Calculated properties

crystal, case, functional, remark, log10 of the zero-point-energy-corrected forward reaction frequency in Hz (s⁻¹) at 125 °C, log10 of the zero-point-energy-corrected forward reaction frequency in Hz (s⁻¹) at 400 °C, common logarithm of the zero-point-corrected back-reaction rate in s⁻¹ at 125 °C, common logarithm of the zero-point-corrected back-reaction rate in s⁻¹ at 400 °C
regular Si–N bond near the nitrided SiO2/Si(001) interface, "1.5 Å into the amorphous SiO2 from interface 1, total charge 0, reaction: Si-N + HCl → Si-Cl + H-N", HISS + transition-state theory with a kT/h prefactor, one path at one site in one model; may include a change elsewhere in the stack; not checked against measurements, -24.5, -9.0, -18.3, -5.3